Calculated properties

ferroelectric Pca2_1 Hf₀.₅Zr₀.₅O₂(001) film sandwiched between W(110) electrodes under short-circuit conditions, 8 cation planes thick, ordered alloy, bcc W strained to fit the film, single domain, polarization counted from cubic fluorite, with Ge in place of all the outermost cations at its top interface, polarized toward the top interface | PBEsol with a finer k-mesh on r²SCAN+rVV10 geometries (remark: the same calculation in HSE06 missed its lab check; an interface reacted) | electron barrier height for polarization directed away from the interface 1.25 eV | E_C − E_F at the interface that the polarisation points towards 1.18 eV | hole injection barrier at the electrode from which the polarization points away 2.78 eV | hole barrier height for polarization directed toward the interface 2.85 eV
ferroelectric Pca2_1 ZrO₂(111) film sandwiched between Ru(0001) electrodes under short-circuit conditions, 6 cation planes thick, hcp Ru strained to fit the film, abrupt single-domain model, polarization counted from cubic fluorite, with 1/2 O removed and 1/2 N added for each outermost cation at its top interface, polarized away from the top interface | HSE06 band edges on the r²SCAN+rVV10 line-up (remark: this method missed its lab check) | electron barrier height for polarization directed away from the interface 1.94 eV | E_C − E_F at the interface that the polarisation points towards 2.27 eV | hole injection barrier at the electrode from which the polarization points away 3.57 eV | hole barrier height for polarization directed toward the interface 3.25 eV